DFT results

crystal & space group & system & expt. & functional & remark & result \\
\hline
(110) intermetallic TiPdCuIn surface & F-43m & 4.4 Å thick & - & DFT-r2SCAN & - & vacuum work function 4.3 eV \\
Zr$_{2}$PtPdCu$_{2}$In$_{2}$ & P-4m2 & - & - & r2SCAN+SOC & - & electronic DOS in a window of about ±0.4 eV centered on the Fermi energy 0.391 states/eV per atom \\
hafnium ruthenium germanide (Hf$_{4}$Ru$_{7}$Ge$_{6}$) & Im-3m & neutral Ru vacancy (12-fold site), 34-atom simulation cell & - & DFT-r2SCAN & - & electronic DOS in a window of about ±0.4 eV centered on the Fermi energy 0.516 states/eV per atom \\
manganese distannide (MnSn$_{2}$) & I4/mcm & - & a = 6.66 Å (tI12) & DFT-r2SCAN & - & a 6.748 Å; length of lattice vector c 5.647 Å \\
intermetallic TaWMo & - & (100) film, with a thickness of about 13 Å & - & DFT-PBEsol & - & electronic DOS in a window of about ±0.2 eV centered on the Fermi energy 0.817 states/eV per atom \\
wurtzite beryllium oxide & P6$_{3}$mc & substitutional In impurity at the Be site, on 1 of 18 sublattice sites & - & revTPSS & doubtful: the moment doesn't fit the electron count, so bands are partly filled on this k-mesh & total magnetic moment per cell 0.780 Bohr magnetons; largest atomic spin magnetic moment 0.216 Bohr magnetons \\
intermetallic ScAl$_{2}$ & P6/mmm & - & - & DFT-r2SCAN & - & volume per atom 18 Å^3/atom \\
Be$_{2}$Ge$_{2}$PSbAs$_{2}$ & C2 & - & - & DFT-r2SCAN & - & orientationally averaged effective hole mass (harmonic average) 0.168 m_0; Voigt–Reuss–Hill shear modulus 55.70 GPa; Hill-averaged Young's modulus 133.5 GPa; E$_{mix}$ (ref. Be$_{2}$Ge$_{2}$PAs$_{3}$ and Be$_{2}$Ge$_{2}$PSb$_{3}$, both C2) 12.53 meV/atom; polycrystalline Poisson's ratio ν (Hill average) 0.199; v$_{L}$ (polycrystal) 5.599 km/s \\
Na2YBiTe4 & P2/m & Sn substituting for Bi, 1 in 4 & - & optB88-vdW & doubtful: it includes the strain energy of another functional's geometry & substitutional energy 0.3 eV \\
La5Lu3Si8O28 & P1 & - & - & DFT-PBEsol & doubtful & orientationally averaged effective hole mass (harmonic average) 4.616 m_0 \\
silver rhodium bromide (Ag$_{2}$RhBr$_{6}$) & P-31m & - & - & DFT (LDA) & - & electronic DOS in a window of about ±0.4 eV centered on the Fermi energy 0.705 states/eV per atom \\
hafnium tantalum carbide (HfTa$_{5}$C$_{6}$) & P-3m1 & substitutional Sc impurity at the Hf site, on 1 of 4 sublattice sites & - & DFT-PBEsol & - & electronic DOS in a window of about ±0.4 eV centered on the Fermi energy 0.296 states/eV per atom \\
(11-20) intermetallic Sr$_{2}$NiCu surface & R3m & 4.2 Å thick & - & WC & - & electronic DOS in a window of about ±0.2 eV centered on the Fermi energy 0.755 states/eV per atom \\
MgZr$_{3}$Ir$_{2}$NiGa$_{2}$ & Amm2 & - & - & SevenNet-0 (machine-learned potential) & - & heat of formation -0.7 eV atom⁻¹ \\
barium magnesium sulfide (BaMg$_{2}$S$_{3}$) & Immm & neutral Mg vacancy, 30-atom cell, chemical potentials of the pure elements & - & vdW-DF2 & - & E$_{f}$ 5.1 eV \\
lithium calcium antimonide (Li$_{4}$CaSb$_{2}$) & R-3m & (10-11) face, 7.9 Å thick & - & DFT-PBEsol & - & EA 1.8 eV \\
intermetallic VNi$_{2}$Al & P4/mmm & substitutional Pd impurity at the Ni site, on 1 of 16 sublattice sites & - & DFT-r2SCAN & - & a 2.656 Å; length of lattice vector c 6.725 Å; average bond length at the dopant site (12 nearest neighbors) 2.615 Å; change in average atomic volume 1.363 % \\
Ga$_{5}$PAs$_{3}$Sb & R3m & - & - & HISS & - & calculated E$_{g}$ (direct) 0.764 eV; orientationally averaged effective hole mass (harmonic average) 0.193 m_0 \\
red lead (Pb$_{3}$O$_{4}$) & P4$_{2}$/mbc & substitutional Fe impurity at the Pb site (3-fold site), on 1 of 12 sublattice sites & - & DFT-r2SCAN & - & total magnetic moment per cell 4 Bohr magnetons; largest atomic spin magnetic moment 3.337 Bohr magnetons \\
MgSbSe2Br & C2/m & (100) surface, 13.0 Å film & - & HISS+SOC & - & ionization potential 6.1 eV \\
(101) intermetallic Zr$_{4}$CoPd surface & P4/mcc & 4.1 Å thick & - & HSE12 & doubtful: it includes the strain energy of another functional's geometry & surface formation energy 1.8 J/m^2 \\
tin disulfide (SnS$_{2}$) & Fd-3m & substitutional Cu impurity at the Sn site, 25% Cu doping & - & DFT-HSE06 & - & calculated electronic gap between occupied and empty levels 0.000 eV \\
tantalum tungsten oxide (Ta$_{2}$W$_{2}$O$_{11}$) & R-3m & substitutional Zr impurity at the Ta site, on 1 of 4 sublattice sites & - & r2SCAN+D3(BJ) & - & total magnetic moment per cell 1 Bohr magnetons; largest atomic spin magnetic moment 0.267 Bohr magnetons \\
ScGa2F9 & P-3m1 & - & - & PET-MAD-S 1.6 (machine-learned potential) & - & bulk modulus 113 GPa \\